Calculated properties

decomposition CH$_{3}$CHO* → CH$_{3}$CO* + H* over Si-terminated IrSi(011), indexed with b < a < c
functional: harmonic transition-state theory on r²SCAN+rVV10//rev-vdW-DF2
remark: the same calculation in rev-vdW-DF2 missed its lab check on barriers
log10 of the forward rate constant in s⁻¹ at 200 °C: 7.9
log10 of the forward rate constant in s⁻¹ at 300 °C: 8.8
log10 of the forward rate constant in s⁻¹ at 400 °C: 9.4
log₁₀(k_−1/s⁻¹), reverse step, per site with θ = 1 for each reacting adsorbate, T = 300 °C: 5.4
log10 of the fraction of gas-phase collisions with the surface that lead to reaction at 300 °C: 0.0

diamond cubic Si [Fd-3m], Au on Si's site next to In on Si's site, net spin 1 μB at charge +1 and 2 μB at charge 0
functional: DD-r²SCAN
remark: the spin is unsure
mass-weighted lattice relaxation ΔQ between the +1 and 0 charge states: 1.59 amu^½ Å
max. atomic displacement, +1/0: 0.08 Å